With r²SCAN, we obtain for the (301) facet of Zr$_{4}$Co$_{4}$Si$_{7}$ (I4/mmm) (no spin) an electron work function of 4.44 eV.